| Compound | Symmetry | Case | Functional | Formation energy [eV] |
|---|---|---|---|---|
| NiAgS4 | P2/c | neutral V_Ag, 24-atom simulation cell, with respect to the elemental phases | DFT (PBEsol) | 0.8 |